Simulation summary

DFT-r2SCAN run on Ba5CuC2O2 in C2/m (remark: the magnetic order is undecided) finished: maximum magnetic moment on an individual atom = 0.05 μB, Js = 0.01 T, magnitude of the spin polarisation P at the Fermi energy = 13 %
DFT-r2SCAN run on orthorhombic CoRh₂ in Pnma, #62 finished: mass per unit volume = 11.25 g/cm^3, energy above the convex hull of competing phases = 53 meV/atom, cohesion energy = 5.17 eV atom⁻¹, D(EF) = 1.11 per eV per atom